Task: estimate the r²SCAN result for an O atom (bonded to 2 In and 1 Ga; 3.41 Å from the defect) at interstitial H (charge -1; as a hydroxyl; nearest metals Ga at 2.3 Å, Ga at 2.6 Å, In at 2.6 Å, Ga at 2.7 Å and In at 2.7 Å) in a-In-Ga-O (cation ratio In:Ga = 1:1) (remark: not checked against measurements; a learned potential made the glass; metals trap two of the electrons, and in HSE06 such forms are almost never as stable as charge +1; includes a lasting rearrangement of the glass; without the cell's charged background, about 0.2 eV higher per unit of positive charge; with the core hole its sign may differ).
Answer: initial-state O 1s binding-energy shift (relative to its element's mean in the defect-free film) 0.16 eV and initial-state O 1s binding-energy shift (relative to the same atom without the defect) 0.15 eV

Q: What does r²SCAN give for an O atom (bonded to 1 In and 2 Ga; 3.63 Å from the defect) at interstitial H (charge -1; as a hydroxyl; nearest metals In at 2.5 Å, In at 2.5 Å, In at 2.5 Å, Ga at 2.9 Å and Ga at 3.1 Å) in amorphous In-Ga oxide (In:Ga = 1:2) (remark: not checked against measurements; a learned potential made the glass; metals trap two of the electrons, and in HSE06 such forms are almost never as stable as charge +1; includes a lasting rearrangement of the glass; without the cell's charged background, about 0.2 eV higher per unit of positive charge; with the core hole its sign may differ)?
A: The initial-state O 1s binding-energy shift (relative to its element's mean in the defect-free film) is 0.32 eV and the initial-state O 1s binding-energy shift (relative to the same atom without the defect) is 0.33 eV.

Task: estimate the r²SCAN result for an O atom (bonded to 2 Ga and 1 Zn; 2.64 Å from the defect) at an O vacancy holding one H (charge +1; as H on metal; the missing O was bonded to 2 Ga and 1 Zn; nearest metals Ga at 1.7 Å, Ga at 2.2 Å, Zn at 2.7 Å, Ga at 2.9 Å and Ga at 3.5 Å) in non-crystalline In–Ga–Zn oxide with [In]:[Ga]:[Zn] = 1:4:1 (remark: not checked against measurements; a learned potential made the glass; without the cell's charged background, about 0.2 eV higher per unit of positive charge; with the core hole its sign may differ).
Answer: initial-state O 1s binding-energy shift (relative to its element's mean in the defect-free film) 0.13 eV and initial-state O 1s binding-energy shift (relative to the same atom without the defect) 0.53 eV

Q: What does r²SCAN give for an O atom (bonded to 1 In and 2 Ga; 2.43 Å from the defect) at interstitial H (charge -1; as a hydroxyl; nearest metals Ga at 2.3 Å, Ga at 2.5 Å, Ga at 2.6 Å, Ga at 2.7 Å and Ga at 2.9 Å) in a-In-Ga-O (cation ratio In:Ga = 1:5) (remark: not checked against measurements; a learned potential made the glass; metals trap two of the electrons, and in HSE06 such forms are almost never as stable as charge +1; includes a lasting rearrangement of the glass; without the cell's charged background, about 0.2 eV higher per unit of positive charge; with the core hole its sign may differ)?
A: The initial-state O 1s binding-energy shift (relative to its element's mean in the defect-free film) is -0.54 eV and the initial-state O 1s binding-energy shift (relative to the same atom without the defect) is -0.15 eV.

Q: What does r²SCAN give for an O atom (bonded to 3 In and 1 Zn; 3.15 Å from the defect) at an O vacancy holding two H (charge +2; as one H on metal and a hydroxyl; the missing O was bonded to 3 In and 1 Zn; nearest metals In at 2.0 Å, Zn at 2.3 Å, In at 2.4 Å, In at 2.8 Å and Zn at 2.8 Å) in non-crystalline In–Ga–Zn oxide with [In]:[Ga]:[Zn] = 2:1:3 (remark: not checked against measurements; a learned potential made the glass; without the cell's charged background, about 0.2 eV higher per unit of positive charge; with the core hole its sign may differ)?
A: The initial-state O 1s binding-energy shift (relative to its element's mean in the defect-free film) is 0.28 eV and the initial-state O 1s binding-energy shift (relative to the same atom without the defect) is -0.01 eV.

Task: estimate the r²SCAN result for an O atom (bonded to 2 In and 2 Ga; to 1 In and 2 Ga without the defect; 3.89 Å from the defect) at interstitial H (charge +1; as a hydroxyl; nearest metals Ga at 2.5 Å, In at 2.5 Å, Ga at 2.7 Å, In at 2.7 Å and Ga at 3.0 Å) in amorphous In-Ga oxide (In:Ga = 3:1) (remark: not checked against measurements; a learned potential made the glass; includes a lasting rearrangement of the glass; without the cell's charged background, about 0.2 eV higher per unit of positive charge; with the core hole its sign may differ).
Answer: initial-state O 1s binding-energy shift (relative to its element's mean in the defect-free film) 0.12 eV and initial-state O 1s binding-energy shift (relative to the same atom without the defect) -0.16 eV

Q: What does r²SCAN give for an O atom (bonded to 3 Ga; 2.56 Å from the defect) at an O vacancy (charge +2; the missing O was bonded to 3 Ga; nearest metals Ga at 2.4 Å, Ga at 2.7 Å, Ga at 2.8 Å, Ga at 3.0 Å and Ga at 3.0 Å) in amorphous Ga2O3 (remark: not checked against measurements; a learned potential made the glass; without the cell's charged background, about 0.2 eV higher per unit of positive charge; with the core hole its sign may differ)?
A: The initial-state O 1s binding-energy shift (relative to its element's mean in the defect-free film) is -0.19 eV and the initial-state O 1s binding-energy shift (relative to the same atom without the defect) is 0.29 eV.

Q: What does r²SCAN give for an O atom (bonded to 2 In and 1 Ga; 2.42 Å from the defect) at interstitial H (charge +1; as a hydroxyl; nearest metals Zn at 2.3 Å, In at 2.6 Å, In at 2.6 Å, In at 2.6 Å and In at 3.0 Å) in amorphous In-Ga-Zn oxide (In:Ga:Zn = 3:1:1) (remark: not checked against measurements; a learned potential made the glass; the structure isn't a minimum in HSE06; includes a lasting rearrangement of the glass; without the cell's charged background, about 0.2 eV higher per unit of positive charge; with the core hole its sign may differ)?
A: The initial-state O 1s binding-energy shift (relative to its element's mean in the defect-free film) is -0.02 eV and the initial-state O 1s binding-energy shift (relative to the same atom without the defect) is 0.04 eV.

Q: What does r²SCAN give for an O atom (bonded to 2 In and 1 Zn; 3.72 Å from the defect) at interstitial H (charge +1; as a hydroxyl; nearest metals Zn at 2.5 Å, Zn at 2.6 Å, Ga at 3.3 Å, Zn at 3.4 Å and In at 3.4 Å) in low-density amorphous InGaZnO4 (5.24 g/cm³) (remark: not checked against measurements; a learned potential made the glass; includes a lasting rearrangement of the glass; without the cell's charged background, about 0.2 eV higher per unit of positive charge; with the core hole its sign may differ)?
A: The initial-state O 1s binding-energy shift (relative to its element's mean in the defect-free film) is -0.27 eV and the initial-state O 1s binding-energy shift (relative to the same atom without the defect) is -0.05 eV.

Q: What does r²SCAN give for an O atom (bonded to 3 In and 1 Zn; 3.84 Å from the defect) at an O vacancy (charge +2; the missing O was bonded to 2 In and 1 Zn; nearest metals Zn at 2.2 Å, In at 2.3 Å, In at 2.9 Å, Ga at 3.0 Å and In at 3.6 Å) in non-crystalline In–Ga–Zn oxide with [In]:[Ga]:[Zn] = 10:1:1 (remark: not checked against measurements; a learned potential made the glass; without the cell's charged background, about 0.2 eV higher per unit of positive charge; with the core hole its sign may differ)?
A: The initial-state O 1s binding-energy shift (relative to its element's mean in the defect-free film) is 0.13 eV and the initial-state O 1s binding-energy shift (relative to the same atom without the defect) is -0.18 eV.

Q: What does r²SCAN give for an O atom (bonded to 4 In; 3.16 Å from the defect) at interstitial H (charge -1; as H on metal; nearest metals In at 1.7 Å, In at 3.1 Å, In at 3.1 Å, In at 3.2 Å and In at 3.5 Å) in amorphous In2O3 (remark: not checked against measurements; a learned potential made the glass; usually not the lowest form at this charge; includes a lasting rearrangement of the glass; without the cell's charged background, about 0.2 eV higher per unit of positive charge; with the core hole its sign may differ)?
A: The initial-state O 1s binding-energy shift (relative to its element's mean in the defect-free film) is -0.24 eV and the initial-state O 1s binding-energy shift (relative to the same atom without the defect) is 0.03 eV.

Q: What does r²SCAN give for an O atom (bonded to 1 In, 1 Ga and 2 Zn; 3.94 Å from the defect) at two interstitial H from a split H2 (charge 0; as one H on metal and a hydroxyl; the metals nearest to either H are Zn at 1.6 Å, In at 2.7 Å, In at 2.8 Å, Zn at 2.8 Å and In at 3.1 Å) in non-crystalline In–Ga–Zn oxide with [In]:[Ga]:[Zn] = 2:1:2 (remark: not checked against measurements; a learned potential made the glass; with the core hole its sign may differ)?
A: The initial-state O 1s binding-energy shift (relative to its element's mean in the defect-free film) is 0.00 eV and the initial-state O 1s binding-energy shift (relative to the same atom without the defect) is 0.12 eV.

Q: What does r²SCAN give for an O atom (bonded to 1 In, 1 Ga and 1 Zn; 2.64 Å from the defect) at interstitial H (charge +1; as a hydroxyl; nearest metals Ga at 2.3 Å, Zn at 2.5 Å, In at 2.6 Å, Ga at 3.0 Å and In at 3.2 Å) in amorphous In-Ga-Zn oxide (In:Ga:Zn = 2:3:1) (remark: not checked against measurements; a learned potential made the glass; without the cell's charged background, about 0.2 eV higher per unit of positive charge; with the core hole its sign may differ)?
A: The initial-state O 1s binding-energy shift (relative to its element's mean in the defect-free film) is 0.20 eV and the initial-state O 1s binding-energy shift (relative to the same atom without the defect) is 0.09 eV.

Task: estimate the r²SCAN result for an O atom (bonded to 4 Zn; 3.93 Å from the defect) at an O vacancy holding one H (charge +1; as H on metal; the missing O was bonded to 1 In and 2 Zn; nearest metals Zn at 1.7 Å, Zn at 1.7 Å, Zn at 2.8 Å, In at 3.0 Å and In at 3.3 Å) in non-crystalline In–Ga–Zn oxide with [In]:[Ga]:[Zn] = 1:1:4 (remark: not checked against measurements; a learned potential made the glass; includes a lasting rearrangement of the glass; without the cell's charged background, about 0.2 eV higher per unit of positive charge; with the core hole its sign may differ).
Answer: initial-state O 1s binding-energy shift (relative to its element's mean in the defect-free film) -0.13 eV and initial-state O 1s binding-energy shift (relative to the same atom without the defect) -0.31 eV

Task: estimate the r²SCAN result for an O atom (bonded to 3 Ga; 2.71 Å from the defect) at an O vacancy with one H 2.1 Å away (charge -1; as H on metal; the missing O was bonded to 3 Ga; the metals nearest to the vacant site are Ga at 1.5 Å, Ga at 1.6 Å, Ga at 2.1 Å, Ga at 3.2 Å and Zn at 3.3 Å) in a-Ga-Zn-O (cation ratio Ga:Zn = 5:1) (remark: not checked against measurements; a learned potential made the glass; metals trap two of the electrons; without the cell's charged background, about 0.2 eV higher per unit of positive charge; with the core hole its sign may differ).
Answer: initial-state O 1s binding-energy shift (relative to its element's mean in the defect-free film) 0.08 eV and initial-state O 1s binding-energy shift (relative to the same atom without the defect) -0.19 eV

Task: estimate the r²SCAN result for an O atom (bonded to 4 Zn; 2.98 Å from the defect) at interstitial H (charge +1; as a hydroxyl; nearest metals Zn at 2.2 Å, Zn at 2.4 Å, Zn at 2.4 Å, Zn at 2.7 Å and In at 2.7 Å) in a-In-Zn-O (cation ratio In:Zn = 1:5) (remark: not checked against measurements; a learned potential made the glass; includes a lasting rearrangement of the glass; without the cell's charged background, about 0.2 eV higher per unit of positive charge; with the core hole its sign may differ).
Answer: initial-state O 1s binding-energy shift (relative to its element's mean in the defect-free film) 0.36 eV and initial-state O 1s binding-energy shift (relative to the same atom without the defect) 0.31 eV